Computed values

According to r2SCAN, Sr6AgGa (I4/mmm) has a total magnetic moment per atom of 0.00 μB/atom.